1. LaCl3(10-10), reaction La(en)* + 3 Cl* → La vacancy + LaCl3(en)(g) (en = ethylenediamine) at a top La atom (originally bonded to 8 Cl), 1.96 nm² cell: rev-vdW-DF2//r2SCAN+rVV10 (remark: not checked against measurements) E_des(etch product) 4.32 eV
2. β-ZrF4(100), reaction Zr(N2H4)2* + 4 F* → Zr vacancy + ZrF4(N2H4)2(g) at a top Zr atom (originally bonded to 6 F), 1.54 nm² cell: rev-vdW-DF2//r2SCAN+rVV10 (remark: not checked against measurements; a state may be metastable) E_des(etch product) 3.32 eV
3. fluorinated MgO(111), with 13.1 F per nm², reaction Mg* + 2 F* → Mg vacancy + MgF2(g) at a top Mg atom (originally bonded to 3 O and 3 F), in-plane supercell area: 1.22 nm2: RPBE//r2SCAN+rVV10 (remark: not checked against measurements) E_des(etch product) 5.10 eV
4. α-AlF3(01-12) with one added AlF3 unit, reaction Al(dmae)2* + F* → AlF(dmae)2(g) (dmae = 2-dimethylaminoethoxide) at the added Al atom (originally bonded to 5 F), 1.92 nm² cell: r2SCAN+rVV10 (remark: not checked against measurements) E_des(etch product) 4.07 eV
5. fluorinated (111) facet of bixbyite Y2O3 carrying 3.1 F per square nanometre, reaction Y(NMe2)* + 2 F* → Y vacancy + YF2(NMe2)(g) at a top Y atom (originally bonded to 3 O and 3 F), in-plane supercell area: 1.94 nm2: HSE06-D3(BJ)//r2SCAN+rVV10 (remark: not checked against measurements) E_des(etch product) 7.98 eV
6. CuCl (110) surface, reaction Cu(dmae)* → Cu vacancy + Cu(dmae)(g) (dmae = 2-dimethylaminoethoxide) at a top Cu atom (originally bonded to 3 Cl), in-plane supercell area: 1.60 nm2: RPBE//r2SCAN+rVV10 (remark: not checked against measurements; the whole slab distorted, so it may not be the real surface) E_des(etch product) 1.50 eV
7. fluorinated m-ZrO2(-111) with 18.0 F/nm², reaction Zr(NMe2)* + 3 F* → Zr vacancy + ZrF3(NMe2)(g) at a top Zr atom (originally bonded to 6 F; already out on the surface, 6.4 Å from its lattice site), surface: rebuilt, cell area: 1.33 nm²: r2SCAN+rVV10 (remark: not checked against measurements; includes a rearrangement of the surface; the surface has many rebuilt forms, and lower ones may exist; the surface is metastable, as it has a lower form) E_des(etch product) 2.94 eV
8. BaF2(111), reaction Ba(CO)* + 2 F* → Ba vacancy + BaF2(CO)(g) at a top Ba atom (originally bonded to 7 F), 1.48 nm² cell: RPBE//r2SCAN+rVV10 (remark: not checked against measurements) E_des(etch product) 4.17 eV